DFT results

compound	symmetry	theory	result
Ag2CdGeSeS3	Pmn21	r²SCAN	crystal density 5.02 g/cm3; E_compound − E_competing phases 7 meV per atom; cohesive energy per atom 3.18 eV per atom
SnGe2N4	I-4	HSE06	computed smallest direct gap 2.65 eV